Calculated properties

crystal; symmetry; case; functional; remark; result
sanmartinite (zinc tungstate); -; (001) facet, 10.0 Å film; HSE06@PBE; -; computed VBM–CBM gap 5.20 eV
cubic Pb3 Y1(111) surface; Pm-3m, No. 221; 11.3 Å film; PBE; -; work function φ 3.71 eV
monoclinic Bi2 Ni3 Sn2; C2/m, No. 12; -; PBEsol; -; formation enthalpy -0.14 eV atom⁻¹
tetragonal Ge1 S4 Sc2; I-4m2, No. 119; -; PBE; doubtful: it includes the strain energy of another functional's geometry; formation enthalpy -1.33 eV atom⁻¹